crystal, symmetry, system, functional, remark, ballistic conductance per unit width at E − EF = -0.2 eV [G₀/nm], ballistic conductance per unit width at E − EF = -0.1 eV [G₀/nm], ballistic conductance per unit width at E − EF = +0.1 eV [G₀/nm], ballistic conductance per unit width at E − EF = +0.2 eV [G₀/nm]
cubic TaN, No. 225, "free-standing 0.22 nm thick (100) film, 1 atom thick, at 300 K, current in the [011] direction", PBEsol on rescaled r2SCAN geometries, not checked against measurements, 5.33, 5.53, 5.85, 5.99